{"formula": "RuSbAs", "sg": "Pmn21", "xc": "GGA-PBE", "formation energy per atom [eV per atom]": -0.28}
{"formula": "BaAlGe", "sg": "P-6m2", "xc": "GGA-PBEsol", "elastic-constant Debye temperature T_D [K]": 299.7}
{"formula": "calcium monosilicide", "sg": "P63/mmc", "xc": "PBE+D3(BJ)", "electronic DOS in a window of about ±0.2 eV centered on the Fermi energy [states/eV per atom]": 0.335, "average band velocity magnitude at E_F [10⁵ m/s]": 9.720, "ΔE (vs. Cmcm phase) [meV per atom]": 518.0}
{"formula": "HgZnSe2", "sg": "P3m1", "case": "ordering with P3m1 symmetry, 25% of pairs unlike", "xc": "PET-MAD-S 1.6 (machine-learned potential)", "V/N [A^3/atom]": 26.1}
{"formula": "HfSi3O8", "sg": "C2", "case": "using the GeSi3O8 cell parameters", "xc": "HSE06", "calculated min. direct gap [eV]": 6.993}
{"formula": "Ni2BiBr", "sg": "R-3m", "case": "at 2 GPa", "xc": "GGA-PBE", "cell length a [angstrom]": 3.580, "unit-cell parameter c [angstrom]": 20.01, "volumetric mass density [g/cm^3]": 9.109, "mean nearest-neighbour distance [angstrom]": 2.647, "average nearest-neighbor distance at the 6-coordinate Ni site [angstrom]": 2.656}
{"formula": "MgCdZn4O6", "sg": "P2/m", "case": "ε_biax = -0.8% in the (001) plane", "xc": "mBJ", "remark": "doubtful", "m_h* (harmonic average over directions) [m₀]": 0.879}
{"formula": "ZnSnCl6", "sg": "R-3", "xc": "WC", "CBM effective mass [m₀]": 0.51}
{"formula": "CdHg5S6", "sg": "C2", "xc": "PW91", "CBM effective mass [m₀]": 0.49}
{"formula": "Pb3HfZr2O9", "sg": "Cmmm", "xc": "r²SCAN", "remark": "doubtful: it includes the strain energy of another functional's geometry", "formation energy per atom [eV per atom]": -2.77}
{"formula": "In3GaSe3S", "case": "2D sheet, in-plane strain: -2.4%, biaxial", "xc": "revPBE+D3(BJ)", "m_h* (harmonic average over directions) [m₀]": 0.288}
{"formula": "MnFeNi2", "sg": "Pmmm", "case": "ε_biax = +2% in the (001) plane", "xc": "PET-OMat-S (machine-learned potential)", "remark": "doubtful: it relaxed to a cell whose proportions differ from the given one's by over 8%", "strain energy per atom [meV per atom]": 7.774, "average in-plane normal stress (+ tensile, − compressive) [GPa]": 5.272}